Computed values

Within optPBE-vdW, the neutral point defect V_{Cu} in As₄CuHf₂ (P4̄m2) (28-site supercell) is found to have a DOS near EF (about ±0.4 eV) of 0.246 states/eV per atom.